{"formula": "gaseous SiFBr2", "case": "name: dibromofluorosilyl radical", "xc": "ωB97X-D3(BJ)", "Hirshfeld charge of the silicon atom [e]": 0.33, "Hirshfeld charge of the fluorine atom [e]": -0.19, "charge on each bromine atom by Hirshfeld partitioning [e]": -0.07, "spin population (Hirshfeld) of the silicon atom": 0.66, "spin population (Hirshfeld) of the fluorine atom": 0.06, "Hirshfeld Nα − Nβ for each Br atom": 0.14}
{"formula": "gaseous SiF3(SH)", "case": "name: trifluoro(sulfanyl)silane", "xc": "ωB97X-D3(BJ)", "Hirshfeld charge of the silicon atom [e]": 0.55, "charge on each fluorine atom by Hirshfeld partitioning [e]": -0.18, "hydrosulphide ligand charge (Hirshfeld) [e]": 0.00}